{"formula": "WGd₂O₆", "sg": "C2/c, monoclinic", "xc": "r²SCAN", "electron density-of-states effective mass [m_e]": 6.7, "Nc at 300 K [per cm³]": 4.4e+20, "CB1–CB2 separation within the CBM spin channel [eV]": 0.04, "mh* [m_e]": 2.9, "density of states effective mass of holes [m_e]": 6.2, "hole effective density of states (Nv) at 300 K [per cm³]": 3.9e+20}
{"formula": "AlPd₉V₂", "sg": "P4/mmm, tetragonal", "xc": "r²SCAN", "intraband plasma frequency [eV]": 3.27, "square root of the mean-square Fermi velocity [×10⁵ m/s]": 3.18, "resistivity–mean free path product (ρλ) [×10⁻¹⁶ Ω m²]": 16.3, "lowest plasma frequency ωp [eV]": 1.73, "maximum plasma frequency [eV]": 3.81, "electrical resistivity times electron mean free path (ρ·λ) for transport along the best axis [×10⁻¹⁶ Ω m²]": 12.3}
{"formula": "La₄Ge₃S₁₂", "sg": "R3c, rhombohedral", "xc": "r2SCAN shifted to the HSE06 gap", "long-wavelength refractive index": 2.49, "high-frequency dielectric constant ε∞": 6.22, "refractive index n (λ = 589 nm)": 2.64, "Δn (long-wavelength limit)": 0.008, "birefringence at 589 nm": 0.008, "Abbe no.": 13}
{"formula": "RhLi₂NaF₆", "sg": "R3, rhombohedral", "xc": "r²SCAN", "me* [m_e]": 15.00}
{"formula": "C₆H₁₇Cl₂N₃O₅Pt", "sg": "P1̄, triclinic", "xc": "r2SCAN+SOC", "magnitude of the valence-band spin splitting [meV]": 0.00, "spin-splitting parameter α of the valence band [eV Å]": 0.00, "conduction-band spin splitting Δc [meV]": 0.00, "conduction-band spin-splitting constant α [eV Å]": 0.00}
{"formula": "Ti₂ZrO₆", "sg": "P1, triclinic", "xc": "r²SCAN", "NN Ti–O separation [Å]": 1.85, "NN Zr–O separation [Å]": 2.01}
{"formula": "Mg₂Ca₆O", "sg": "Fm3̄m, cubic", "xc": "r²SCAN", "average atomic basin volume of calcium from Bader analysis [Å³]": 19.0, "average atomic basin volume of magnesium from Bader analysis [Å³]": 61.5, "average atomic basin volume of oxygen from Bader analysis [Å³]": 18.0}
{"formula": "Ir₅Y₃B₂", "sg": "P4/mbm, tetragonal", "case": "193Ir Mössbauer spectrum", "xc": "r²SCAN", "average isomer shift relative to Ir metal [mm/s]": 0.18}